First-principles data

Calculations on K$_{2}$Mo$_{2}$O$_{5}$(C$_{2}$O$_{4}$)$_{2}$·2H$_{2}$O (space group P2$_{1}$/c) with r²SCAN+U+rVV10 yield a second-order elastic constant C$_{46}$ of -2.9 GPa.
With r²SCAN+rVV10 shifted to the HSE06 gap, we obtain for CsCuNa$_{2}$S$_{2}$ (space group I4/mmm) an ordinary index n$_{o}$ at 589 nm (E ⊥ c) of 1.91 and a n (E ∥ c, λ = 589 nm) of 2.06.